First-principles data

With PBEsol, we obtain for diffusion of the interstitial N along the coincidence interface of C54 TiSi2(001) with bcc Ta(110) (matched at 6:15 surface cells, rotated by 10.7°, Ta strained by 1.6% and 0.2%, with a the shortest axis and c the longest) (remark: the same calculation in r2SCAN missed its lab check; an idealized interface; the defect probably lies lower away from the interface) an E_seg relative to the same defect in bulk TiSi2 (negative = bound) of -3.29 eV.
With r2SCAN, we obtain for diffusion of the interstitial H along the (101) twin boundary in C54 TiSi2 (with a the shortest axis and c the longest) (remark: not checked against measurements) an E_seg relative to the same defect in bulk TiSi2 (negative = bound) of 0.07 eV.
Calculations on diffusion of the Si self-interstitial along the coincidence interface of C54 TiSi2(001) with Ti-terminated TiN(111) (4.2° twist, 7:19 matching of 2D unit cells, -3.1% and -3.6% strain on the TiN side, axes a, b, c in order of increasing length) with RPBE (remark: the same calculation in r2SCAN missed its lab check; an idealized interface; the host has moments that may be an artifact; not relaxed in its magnetic state; the interface was relaxed in a higher electronic state) yield an E_seg relative to the same defect in bulk TiSi2 (negative = bound) of -2.34 eV.